Calculated properties

V2FeCo (P4/mmm) by r²SCAN + SOC => orbital moments (spins along c, Fe) 0.033 μB, orbital moments (spins along a, Fe) 0.034 μB
VBO3 (P21/m) by r²SCAN + SOC => orbital moments (spins along [−0.41 0 1], V) -0.035 μB
AlMnY2C (P4/mmm, No. 123) by r²SCAN + SOC => orbital moments (spins along c, Mn) 0.006 μB, orbital moments (spins along a, Mn) 0.002 μB
Al4Ni2Fe (R-3m, No. 166) by r²SCAN + SOC => orbital moments (spins along [0.50 1 0.25], Fe) 0.047 μB, orbital moments (spins along [0.50 1 0.25], Ni) 0.002 μB, orbital moments (spins along a, Fe) 0.045 μB
Pt2Ni5Co2 (C2/m, No. 12) by r²SCAN + SOC => orbital moments (spins along [−0.11 0 1], Co) 0.072 μB, orbital moments (spins along [−0.11 0 1], Pt) 0.089 μB, orbital moments (spins along b, Pt) 0.091 μB
Ru2CoCaB2 (Cmmm, No. 65) by r²SCAN + SOC => orbital moments (spins along c, Co) 0.061 μB, orbital moments (spins along c, B) 0.000 μB, orbital moments (spins along a, Co) 0.063 μB, orbital moments (spins along a, B) -0.003 μB
HfCr2MnS6 (R3, No. 146) by r²SCAN + SOC => orbital moments (spins along c, Mn) 0.005 μB, orbital moments (spins along c, Hf) -0.008 μB, orbital moments (spins along a, Mn) 0.004 μB
MnS2O8 (C2/m, No. 12) by r²SCAN + SOC => orbital moments (spins along b, Mn) -0.017 μB, orbital moments (spins along [101], Mn) -0.010 μB
Fe5Ni5Cu2 (C2/m) by r²SCAN + SOC => orbital moments (spins along [0.08 0 1], Cu) 0.006 μB
RhFeZr2 (P4/mmm, No. 123) by r²SCAN + SOC => orbital moments (spins along c, Fe) 0.027 μB, orbital moments (spins along a, Fe) 0.029 μB
Cu4Mn (I4/m, No. 87) by r²SCAN + SOC => orbital moments (spins along c, Mn) 0.010 μB, orbital moments (spins along a, Mn) 0.012 μB
PtRhVTa (Pmmm, No. 47) by r²SCAN + SOC => orbital moments (spins along b, V) -0.056 μB, orbital moments (spins along c, Pt) -0.003 μB